Computed values

[DFT-HSE06] Fe2PdTi3(110) surface (P4/mmm), 4.1 Å thick layer (remark: doubtful: it includes the strain energy of another functional's geometry): surface formation energy = 2.4 J m-2